Calculated properties

Formula & Symmetry & Case & Method & Remark & Net magnetic moment [μB/atom] \\
\hline
Ca2 Cr1 Nb1 O6 & P2$_1$/c, no. 14 & - & GGA-PBEsol & not the ground state & 0.3 \\
Co4 Ga3 Zn1(1 1 0) slab & P4/mmm, no. 123 & 4.0 Å thick film & GGA-PBEsol & - & 0.5 \\
Hf1 O8 Ti1 V2(1 0 0) slab & Cmmm, no. 65 & 9.7 Å thick film & r2SCAN meta-GGA & - & 0.2 \\
Ba2 F6 Ni1 & P$\bar{3}$m1, no. 164 & - & HSE06 hybrid DFT & - & 0.2 \\